First-principles data

Formula & System & Theory & Remark & Result \\
\hline
Si & $\mathrm{Mo_{i}}$ center, charge +1, spin 1/2, about C3v symmetry, nucleus: Si with 4 Si at 2.34 to 2.46 Å and 1 Mo at 2.44 Å, 2.44 Å from the atom with the most spin, mean of 3 alike & r2SCAN on HSE06 geometries & sensitive to the k-mesh & N↑ − N↓ in the atom's Voronoi cell 0.022 electrons \\
sinoite (Si$_2$N$_2$O) & $\mathrm{V_{N}}$-$\mathrm{V_{Si}}$ pair, charge +1, spin 1, about C1 symmetry, nucleus: Si with 2 O at 1.63 to 1.64 Å and 2 N at 1.72 to 1.93 Å, part of the defect, 3.31 Å from the atom with the most spin & DD-PBE0 on HSE06 geometries & - & N↑ − N↓ in the atom's Voronoi cell 0.015 electrons \\
zinc-blende SiGe & $\mathrm{V_{Ge}}$-$\mathrm{V_{Si}}$ pair, an ordered alloy, charge -2, spin 1, about Cs symmetry, nucleus: Si with 4 Ge at 2.40 to 2.42 Å, 8.06 Å from the atom with the most spin, mean of 2 alike & PBEsol on HSE06 geometries & not a gapped ground state in this method & N↑ − N↓ in the atom's Voronoi cell 0.016 electrons \\
GaN & $\mathrm{Ni_{i}}$ center, charge +1, spin 1/2, about Cs symmetry, nucleus: Ga with 4 N at 1.90 to 2.04 Å and 1 Ni at 2.38 Å, 2.38 Å from the atom with the most spin & PBEsol on HSE06 geometries & - & N↑ − N↓ in the atom's Voronoi cell 0.002 electrons \\
β-Si$_3$N$_4$ & $\mathrm{C_{Si}}$-$\mathrm{P_{Si}}$ pair, charge 0, spin 1/2, about C1 symmetry, nucleus: Si with 4 N at 1.72 to 1.74 Å, 2.52 Å from the atom with the most spin & PBEsol on HSE06 geometries & - & N↑ − N↓ in the atom's Voronoi cell 0.039 electrons \\
4H-SiC & $\mathrm{As_{Si}}$-$\mathrm{V_{Si}}$ pair, 4H polytype, charge -1, spin 1, on the quasi-cubic site of Si and the quasi-cubic site of Si, about C1 symmetry, nucleus: Si with 4 C at 1.83 to 1.90 Å, 4.92 Å from the atom with the most spin & PBEsol on HSE06 geometries & - & N↑ − N↓ in the atom's Voronoi cell 0.011 electrons \\
rutile SnO$_2$ & $\mathrm{Si_{Sn}}$ center, charge +1, spin 1/2, about C2v symmetry, nucleus: Si with 5 O at 1.74 to 1.82 Å, part of the defect, 2.13 Å from the atom with the most spin & HSE06 & - & N↑ − N↓ in the atom's Voronoi cell -0.009 electrons; N$_s$↑ − N$_s$↓ in the atom's PAW sphere -0.001 electrons; l = 1 component of the spin population in the atom's PAW sphere -0.003 electrons; integrated d spin density inside the atomic PAW sphere -0.002 electrons \\
ZnO & $\mathrm{Cu_{Zn}}$-$\mathrm{V_{Zn}}$ pair, charge -2, spin 1/2, about Cs symmetry, nucleus: O with 4 Zn at 1.96 to 1.99 Å, 4.87 Å from the atom with the most spin, mean of 2 alike & r2SCAN on HSE06 geometries & - & N↑ − N↓ in the atom's Voronoi cell 0.003 electrons \\